With TM, we obtain for Ba₃ScRu₂O₉ in P3̄m1 a calculated band gap of 0.0 eV.
With GW (G₀W₀@HSE06), we obtain for SiGe in P3m1 a calculated band gap of 1.3 eV. Experimentally, Si0.5Ge0.5 (alloy, amorphous) has an optical gap of 1.43 eV (film, hydrogenated a-Si,Ge:H, about 50 at.% Ge, magnetron sputtered, Tauc plot).
With AM05, we obtain for MgZnSnO₄ in Cm a calculated band gap of 1.9 eV.
With vdW-DF-cx, we obtain for LaY₂O₄ in Cmcm a calculated band gap of 0.0 eV.